First-principles data

Task: estimate the DFT (PBEsol) result for Hf<sub>3</sub>Ta<sub>5</sub>V<sub>4</sub> [I4mm].
Answer: energy of formation 0.10 eV per atom

Task: estimate the TM result for YGeTe [P4/nmm].
Answer: density of states within about 0.2 eV of the Fermi level 0.507 states/eV per atom